Calculated properties

Within rev-vdW-DF2 on r2SCAN+rVV10 geometries, one CO2 molecule in non-crystalline SiO2 (passing through a ring of 8 Si and 8 O at one periodic cell's bottleneck, centred 2.31 Å from the nearest atom of the undisturbed structure, closest contact 2.62 Å between C of the gas and O of the glass) (remark: not checked against measurements; a learned potential made the glass) is found to have an energy barrier for permeation from the gas phase to the highest saddle point on the most favourable path through the glass of 0.93 eV and an activation energy for diffusion, from the most stable site to the top of the easiest path through the glass of 1.23 eV. A free-standing 0.77 nm diameter [111] nanowire of Au (space group Fm-3m) (19 atoms per repeat, 300 K, current along the wire) was studied in PBEsol on rescaled r2SCAN geometries (remark: not checked against measurements; partly reconstructed from the ideal cut), where its ballistic Landauer conductance equals 3.96 G₀, its specific ballistic conductance G_b/A equals 0.671 ×10¹⁵ S/m², its conductance per unit cross section relative to bulk in the ballistic limit equals 0.785 and its (σ/τ)/(σ/τ)_bulk at equal constant τ equals 0.531. La3HfSb5 (space group #193) (at the r2SCAN equilibrium geometry) was studied in LAK + Boltzmann transport with a constant relaxation time (remark: the same calculation in r2SCAN missed its lab check on Hall coefficients for a constant mean free path; without dispersion, so weakly bound layers or chains may lie too far apart; may not be converged; so anisotropic that a polycrystal's value can lie far from the mean), where its ordinary low-field Hall coefficient R_H for B ∥ a at 295 K (negative for electrons) equals 10.2 ×10⁻¹⁰ m³/C, its normal Hall coefficient at 295 K in a weak magnetic field parallel to c (negative for n-type conduction) equals 4.13 ×10⁻¹⁰ m³/C and its direction-averaged initial slope dρ_H/dB of the ordinary Hall resistivity at 295 K (negative if electron-like) equals 8.18 ×10⁻¹⁰ m³/C. the reaction CCHCHCHCC* → CHCHCHC* + C2* on Al-terminated RuAl(100) was studied in rev-vdW-DF2 (remark: not checked against measurements), where its ΔE_rxn (species adsorbed separately) equals 0.65 eV. The reaction O-H* + AlMe3 → O-AlMe2* + CH4 (AlMe3 = trimethylaluminium) on amorphous HfO2 with 6.7 OH/nm² (1.19 nm² surface unit cell) was studied in ωB97M-V//r2SCAN+rVV10 (remark: not checked against measurements; one patch of a glass that a learned potential made), where its reaction energy to the adsorbed products, relative to the separated reactants equals -3.35 eV, its ΔE, separated reactants → separated products equals -3.12 eV and its desorption energy E_des of the gas-phase product equals 0.23 eV. Within transition-state theory on rev-vdW-DF2//r2SCAN+rVV10, the etch step CH2F2(g) → CH2F (on 1 O) + F (on 1 Al) (CH2F2 breaking its C-F bond) on bare α-Al2O3(0001) (1.37 nm² cell) (remark: not checked against measurements) is found to have a log10 of the elementary-step rate per free surface site in s⁻¹ from the gas at p = 1 Torr and T = 250 °C of 1.6, a log10 of the elementary-step rate per free surface site in s⁻¹ from the gas at p = 1 Torr and T = 600 °C of 1.5, a log₁₀[k(25 °C)/s⁻¹] for reaction from the adsorbed complex of 0.7, a log₁₀[k(250 °C)/s⁻¹] for reaction from the adsorbed complex of 5.5 and a log₁₀[k(600 °C)/s⁻¹] for reaction from the adsorbed complex of 8.1. Within DD-RSH-CAM, a Cu interstitial (Cu(i)) in GaN (gallium mononitride) (remark: a lower state may be missing; this method missed its lab check) is found to have a highest thermodynamically stable charge state of 2 e and a lowest thermodynamically stable charge state of 0.00 e. CH3CH* dissociation to CH2CH* + H* on the IrAl(110) surface exposing both Al and Ir was studied in harmonic transition-state theory on RPBE//rev-vdW-DF2, where its 200 °C forward rate constant, log10(k/s⁻¹) equals 6.6, its 300 °C forward rate constant, log10(k/s⁻¹) equals 7.7, its 400 °C forward rate constant, log10(k/s⁻¹) equals 8.4 and its log10 of the backward rate constant in site⁻¹ s⁻¹ at 300 °C and unit coverages equals 3.6. An In atom (bonded to 5 O; to 6 O without the defect; 2.47 Å from the defect) at an O vacancy (charge +2; the missing O was bonded to 3 In; nearest metals In at 2.3 Å, In at 2.5 Å, In at 2.7 Å, Ga at 3.3 Å and Ga at 3.9 Å) in amorphous InGaZnO_x (In/Ga/Zn molar ratio 1/2/1) was studied in LAK on r2SCAN geometries (remark: such values missed their lab check, which had only other elements; a learned potential made the glass), where its nuclear quadrupole interaction constant C_Q(¹¹⁵In) equals -327 MHz. Within r2SCAN+rVV10//rev-vdW-DF2, solid Ti(C9H13)(C5H5)Cl2 (C9H13 has SMILES CCCCc1ccc[cH-]1) (molecular crystal, space group Pna21, 4 formula units per primitive cell, hypothetical packing copied from the Zr analogue) (remark: the same calculation in rev-vdW-DF2 missed its lab check on differences between like compounds) is found to have a sublimation energy excluding zero-point and thermal contributions of 137.1 kJ/mol and a ΔH_sub(298 K) estimated as ΔE_static − 2RT of 132.1 kJ/mol. a single gas-phase pair of neutral V and Re atoms (lowest-lying state found, classical elastic scattering, repulsive part of the interaction, vs. relative kinetic energy) was studied in scalar-relativistic MP2 (remark: not checked against measurements; far from CCSD(T), as second order isn't enough), where its diffusion cross section at 100 eV equals 3.76 Å², its diffusion cross section at 300 eV equals 2.56 Å², its diffusion cross section at 1000 eV equals 1.50 Å² and its diffusion cross section at 3000 eV equals 0.820 Å². the gas-phase reaction CaH2 → CaH + H was studied in a collision-limit estimate on CCSD(T)//PBE0-D3(BJ) (remark: not checked against measurements), where its log10(k∞,max/s⁻¹) at 200 °C equals -12.4, its log10(k∞,max/s⁻¹) at 300 °C equals -7.6 and its log10(k∞,max/s⁻¹) at 400 °C equals -4.1. a freestanding (101)-oriented ZrO2 thin film 8 cation layers thick, cut from the ferroelectric orthorhombic Pca2_1 phase (polarization along c, 1 Cl⁻ adsorbed on the positive surface and 1 H⁺ on the negative surface per 37 Å² cell) was studied in r2SCAN+rVV10 (remark: not checked against measurements), where its ⟨q_Bader⟩ of cations in cation layer 7 (numbered from the surface that P points to) equals 2.67 e and its ⟨q_Bader⟩ of cations in cation layer 8 (numbered from the surface that P points to) equals 2.61 e. Within r2SCAN + defect scattering theory, off-center Cl on Al's site in HfAl (space group #63) (remark: not checked against measurements) is found to have a Δρ_0,avg/c in the dilute limit of 25.5 μΩ cm per at.%, an a-axis residual resistivity per atomic percent in the dilute limit of 10.7 μΩ cm per at.%, a b-axis residual resistivity per atomic percent in the dilute limit of 32.9 μΩ cm per at.% and a c-axis residual resistivity per atomic percent in the dilute limit of 33.0 μΩ cm per at.%. The reaction SiHCl3(g) → SiCl3* + H* (dissociative adsorption; SiCl3 goes to the Ge atom and H to the Si atom) at the two atoms of one dimer (bare Si and bare Ge) on clean Si(001)-(2×1) (surface cell area 2.36 nm²) was studied in RPBE//r2SCAN+rVV10 (remark: not checked against measurements), where its pre-reaction adsorption energy, negative when bound equals 0.21 eV and its ΔE_rxn from the separated reactants to the product equals -1.15 eV. gaseous MnO(OH) (name: hydroxooxomanganese) was studied in binary-encounter-Bethe (BEB) theory on Hartree-Fock orbitals with an ωB97M-V threshold (remark: not checked against measurements; its ionization threshold is unsure; Hartree-Fock's electronic state may differ from DFT's; spin-contaminated), where its total electron-impact ionization cross section at 70 eV equals 5.98 Å², its total electron-impact ionization cross section at 100 eV equals 6.22 Å², its total electron-impact ionization cross section at 200 eV equals 5.56 Å², its total electron-impact ionization cross section at 500 eV equals 3.63 Å² and its total electron-impact ionization cross section at 1000 eV equals 2.31 Å². Within r²SCAN, the extrinsic stacking fault on (0001) in Si (elemental silicon) (space group #194) (image separation of 54 Å) (remark: not checked against measurements) is found to have a calculated reference band gap, defect-free bulk of 0.612 eV. Within ωB97X-D3(BJ), gaseous Ru(CO)3(OH2)⁺ (doublet, cation of: aquatricarbonylruthenium) is found to have a charge on the Ru atom from Hirshfeld population analysis (HPA) of 0.42 e, a least positive net Hirshfeld charge on one coordinated CO of 0.06 e, a most positive Hirshfeld fragment charge of any coordinated CO of 0.12 e, a Hirshfeld charge on the aqua ligand of 0.27 e, a Hirshfeld ρ_s(Ru) of 0.98 and a Hirshfeld spin population per carbonyl ligand (minimum value) of 0.00. Within LAK + Landauer transport, the bcc W(110)/melt-quenched W2C/bcc W(110) junction with a W2C thickness of about 10 Å (lowest-E of 3 small models, layers in order from the bottom up, parallel close-packed rows) (remark: the same calculation in r2SCAN missed its lab check on sharp joins of pure metals; a learned potential made the glass; the film has reacted with the leads) is found to have a specific resistance of 3.33 fΩ m², a mean reflection coefficient for electrons of 70.0 % and a ballistic Landauer conductance per unit area of 0.2103 ×10¹⁵ S/m². NbIrSi (space group #62) (DFT-r2SCAN optimised structure, b_0 < a_0 < c_0) was studied in GGA-PBEsol, where its average Fermi velocity equals 3.12 ×10⁵ m/s. the metal stack of fcc Cu(111), 4 atomic planes of hexagonal close-packed Re(0001), and fcc Cu(111) (lowest layer named first, shared in-plane supercell holding 16:13:16 surface cells, peak strain 1.1%, angle between close-packed rows across the lower interface 14°, across the upper 14°, metal on both sides oriented alike) was studied in r²SCAN (remark: an idealized interface), where its net sheet charge density of the lower Cu (Bader partitioning) equals -0.5 e/nm², its Q_Bader/A of the Re equals 0.9 e/nm² and its net charge per unit area of the top Cu from Bader analysis equals -0.5 e/nm². the N_O defect in amorphous InGaZnO4 (O site, original bond lengths 1.96 Å (Zn), 2.03 Å (In), 2.08 Å (In), Fermi energy at the CBM, relative to ½N2 and ½O2) was studied in r²SCAN (remark: a learned potential made the glass; not checked against measurements, and a related check on crystals missed; one site in one model; the holes would rather be in the valence band), where its formation energy in charge state +1 equals 5.63 eV. A free-standing 1.09 nm thick (110) film of Ir (space group Fm-3m) (8 atomic layers, with 9.5 F atoms/nm² adsorbed in an ordered layer on the top face, 300 K, current along [1-10]) was studied in PBEsol on rescaled r2SCAN geometries (remark: not checked against measurements; functionals differ widely on its moments; for the clean film: a lower magnetic state may have been missed), where its fraction of the adsorbate-free film's ballistic conductance along the same lattice direction equals 0.808. polar Pca2₁ HfO2 containing Nd on 6.25% of cation sites together with compensating O-site vacancies on 1.56% of O sites (fully relaxed Hf30Nd2O63 supercell, one special quasi-random structure) was studied in r²SCAN, where its ⟨ε^S⟩, static relative permittivity equals 22.4, its ε_11^S (static, a = long axis) equals 19.8, its static dielectric tensor component ε_22 at constant strain equals 23.8 and its static dielectric tensor component ε_33 at fixed strain, with 3 along the polar axis c equals 23.5. Al(CH3)2F on W(110) was studied in RPBE//rev-vdW-DF2 (remark: the same calculation in rev-vdW-DF2 missed its lab check on binding energies; a bond is so stretched that an adsorbate may be little more than its pieces; some starts fell apart, so it may be short-lived), where its G_ads (harmonic), 10 Pa, 200 °C equals 0.60 eV, its G_ads (harmonic), 10 Pa, 300 °C equals 0.90 eV and its G_ads (harmonic), 10 Pa, 400 °C equals 1.19 eV. an isolated pair of neutral Mo and Cs atoms (lowest electronic state found, head-on collision, by centre-of-mass energy) was studied in scalar-relativistic MP2 (remark: not checked against measurements), where its r_min at 30 eV equals 1.557 Å, its r_min at 100 eV equals 1.256 Å, its r_min at 300 eV equals 0.981 Å, its r_min at 1000 eV equals 0.714 Å and its r_min at 3000 eV equals 0.513 Å. SrGe2 (space group P-3m1) was studied in RPBE + Boltzmann transport with electron-phonon scattering (remark: the same calculation in r2SCAN missed its lab check), where its electrical resistivity due to phonon scattering at 295 K, current along a equals 57.4 μΩ·cm, its ρ_ph along the c axis at 295 K equals 149 μΩ·cm, its phonon-limited electrical resistivity at 295 K from the direction-averaged conductivity equals 72.2 μΩ·cm and its λ_mfp at 295 K, from ρλ/ρ_e-ph equals 12.1 nm. dissociative electron attachment to gas-phase MnO2Cl yielding MnO2⁻ + Cl was studied in CCSD(T)//ωB97X-D3(BJ) (remark: not checked against measurements; some of this molecule's thresholds have a large triples correction; a ground state's spin is unsure; spin-contaminated), where its 0 K thermochemical limit for the reaction equals 1.18 eV. Within r²SCAN, NaCl-type Al0.75Sc0.25N with In substituting 4.17% of the cations (fully relaxed Al34Sc12In2N48 supercell, one special quasi-random structure) (remark: the same calculation in r2SCAN+rVV10 missed its lab check) is found to have an energy relative to the wurtzite phase of 244.6 meV per formula unit. An O atom (bonded to 3 In and 1 Ga; 3.44 Å from the defect) at an O vacancy (charge +2; the missing O was bonded to 2 Ga and 1 Zn; nearest metals Zn at 2.0 Å, Ga at 2.2 Å, Ga at 2.3 Å, Ga at 2.5 Å and Ga at 3.3 Å) in amorphous In-Ga-Zn oxide (In:Ga:Zn = 2:1:1) was studied in LAK on r2SCAN geometries (remark: such values missed their lab check; a learned potential made the glass), where its electric quadrupole coupling constant C_Q of the O-17 nucleus equals -1.45 MHz. Within ωB97M-V/SMD//B3LYP-D4, Ge–Si bond scission in aqueous Ge(SiH3)(OH)2-SiH3, a molecular model of SiGe, by H2O with the aid of NH3 (3 additional explicit water molecules, 1 M etchant, associative mechanism) (remark: this method missed its lab check) is found to have an electronic energy of the pre-reaction complex with respect to the separated reactants of -50.2 kJ/mol, an E_elec rel. to isolated reactants (TS1, Ge-O formation/H transfer) of -17.6 kJ/mol, a ΔE_el (separated reactants → INT1 adduct) of -18.3 kJ/mol, an E_elec rel. to isolated reactants (2nd intermediate, bond broken, new group on centre) of 41.4 kJ/mol, an electronic energy of the third transition state (hydrogen transfer) with respect to the separated reactants of 55.8 kJ/mol and an electronic energy of the product complex relative to the isolated reactants of -61.9 kJ/mol. An O atom (of a hydroxyl; neighbours Ga at 1.96 Å (which has 3 O), Zn at 1.99 Å (4 O), In at 2.30 Å (5 O); H at 1.035 Å; 1.04 Å from the defect) at an O vacancy holding two H (charge +2; as one H on metal and a hydroxyl; the missing O was bonded to 2 In and 2 Ga; nearest metals Ga at 1.8 Å, Ga at 2.2 Å, In at 2.4 Å, In at 2.5 Å and Zn at 3.5 Å) in amorphous InGaZnO_x (In/Ga/Zn molar ratio 4/2/3) was studied in LAK on r2SCAN geometries (remark: such values missed their lab check; a learned potential made the glass), where its electric quadrupole coupling constant C_Q of the O-17 nucleus equals -2.73 MHz and its EFG asymmetry parameter η equals 0.28.